amorphous In-Ga-O with In:Ga = 2:1, O atom (bonded to 3 In and 1 Ga at 1.92 to 2.43 Å), undefected host, quenched structure no. 4 / LAK on r2SCAN geometries (remark: such values missed their lab check; a learned potential made the glass) / quadrupole coupling C_Q of ¹⁷O: 1.95 MHz